Simulation summary

chalcopyrite MgSiAs2 (space group I-42d), (110)-oriented surface by r2SCAN (remark: on (110), N next to Si, H to As) → NH3 dissociation barrier relative to the adsorbed molecule at the r2SCAN level 1.01 eV, energy of the NH3 dissociation transition state with the r2SCAN functional -0.327 eV, final-state energy for NH3 dissociation onto adjacent sites (r2SCAN) -1.25 eV
Ni4FeGd (space group P-6m2), (10-10)-oriented surface by r2SCAN (remark: on the GdNi side of (10−10), N next to Gd, H to Gd and Ni) → NH3 dissociation barrier relative to the adsorbed molecule at the r2SCAN level 0.66 eV, final-state energy for NH3 dissociation onto adjacent sites (r2SCAN) -2.20 eV, energy of the NH3 dissociation transition state with the r2SCAN functional -0.172 eV
Mo3KTe3 (space group P6_3/m), (10-10)-oriented surface by r2SCAN (remark: on (10−10), N next to K, H to Te) → NH3 dissociation barrier relative to the adsorbed molecule at the r2SCAN level 2.83 eV, NH3 dissociation barrier starting from the gas-phase molecule at the r2SCAN level 2.34 eV, energy of the NH3 dissociation transition state with the r2SCAN functional 2.344 eV
inverse Heusler Fe2CoSi (space group F-43m), (110) surface by r2SCAN (remark: on (110), nearest to Fe) → NH3 dissociation barrier relative to the adsorbed molecule at the r2SCAN level 1.01 eV, NH3 dissociation barrier starting from the gas-phase molecule at the r2SCAN level 0.15 eV, energy of the NH3 dissociation transition state with the r2SCAN functional 0.152 eV
Ni6HfSi4 (space group P-6m2), (20-21)-oriented surface by r2SCAN (remark: on the NiSi side of (20−21), N next to Hf, H to Hf and Ni) → NH3 dissociation barrier relative to the adsorbed molecule at the r2SCAN level 0.83 eV, energy of the NH3 dissociation transition state with the r2SCAN functional -0.671 eV
ZrSc4N5 (space group I4/m), (310)-oriented surface by r2SCAN (remark: on (310), nearest to N and Sc) → NH3 dissociation barrier relative to the adsorbed molecule at the r2SCAN level 0.65 eV, energy of the NH3 dissociation transition state with the r2SCAN functional -0.096 eV, final-state energy for NH3 dissociation onto adjacent sites (r2SCAN) -0.35 eV
SnTa3C (space group Cmcm), (130)-oriented surface by r2SCAN (remark: on (130), next to Ta) → NH3 dissociation barrier relative to the adsorbed molecule at the r2SCAN level 0.98 eV, energy of the NH3 dissociation transition state with the r2SCAN functional -0.159 eV
Al3InSr2 (space group Cm), (001)-oriented surface by r2SCAN (remark: on the SrAl side of (001), N next to Sr, H to Al and Sr) → NH3 dissociation barrier relative to the adsorbed molecule at the r2SCAN level 0.88 eV, NH3 dissociation barrier starting from the gas-phase molecule at the r2SCAN level 0.13 eV, energy of the NH3 dissociation transition state with the r2SCAN functional 0.128 eV
ZrNi5B2 (space group Immm), (103) surface by r2SCAN (remark: on (103), N next to Zr, H to Ni and Zr) → NH3 dissociation barrier relative to the adsorbed molecule at the r2SCAN level 0.85 eV, energy of the NH3 dissociation transition state with the r2SCAN functional -0.429 eV
NbHoB4 (space group P6/mmm), (0001)-oriented surface by r2SCAN (remark: on (0001), next to Ho) → NH3 dissociation barrier relative to the adsorbed molecule at the r2SCAN level 0.69 eV, final-state energy for NH3 dissociation onto adjacent sites (r2SCAN) -3.16 eV, energy of the NH3 dissociation transition state with the r2SCAN functional -0.402 eV
CdEu3O (space group Pm-3m), (100)-oriented surface by r2SCAN (remark: on the Eu2O side of (100), N next to Eu, H to Eu and O) → NH3 dissociation barrier relative to the adsorbed molecule at the r2SCAN level 0.71 eV, NH3 dissociation barrier starting from the gas-phase molecule at the r2SCAN level 0.15 eV, energy of the NH3 dissociation transition state with the r2SCAN functional 0.15 eV
NdCo2Ga3 (space group Cmcm), (100) surface by r2SCAN (remark: on the NdGa side of (100), N next to Nd, H to Ga and Nd) → NH3 dissociation barrier relative to the adsorbed molecule at the r2SCAN level 0.64 eV, final-state energy for NH3 dissociation onto adjacent sites (r2SCAN) -1.62 eV, energy of the NH3 dissociation transition state with the r2SCAN functional -0.241 eV
GaNi3Nd4 (space group Pmm2), (001)-oriented surface by r2SCAN (remark: on the first side of (001), N next to Nd, H to Nd and Ni) → NH3 dissociation barrier relative to the adsorbed molecule at the r2SCAN level 0.62 eV, final-state energy for NH3 dissociation onto adjacent sites (r2SCAN) -1.86 eV, energy of the NH3 dissociation transition state with the r2SCAN functional -0.088 eV
ZrY4N5 (space group I4/m), (001)-oriented surface by r2SCAN (remark: on (001), nearest to N and Y) → NH3 dissociation barrier relative to the adsorbed molecule at the r2SCAN level 0.45 eV, final-state energy for NH3 dissociation onto adjacent sites (r2SCAN) -0.83 eV, energy of the NH3 dissociation transition state with the r2SCAN functional -0.227 eV
Ni2ZrSi2 (space group I4/mmm), (001)-oriented surface by r2SCAN (remark: on the Zr side of (001), N next to Zr, H to Si and Zr) → NH3 dissociation barrier relative to the adsorbed molecule at the r2SCAN level 0.95 eV, energy of the NH3 dissociation transition state with the r2SCAN functional -0.121 eV
SrBaSb3 (space group Pnna), (101)-oriented surface by r2SCAN (remark: on (101), N next to Ba and Sr, H to Sb and Sr) → NH3 dissociation barrier relative to the adsorbed molecule at the r2SCAN level 1.27 eV, NH3 dissociation barrier starting from the gas-phase molecule at the r2SCAN level 0.44 eV, energy of the NH3 dissociation transition state with the r2SCAN functional 0.444 eV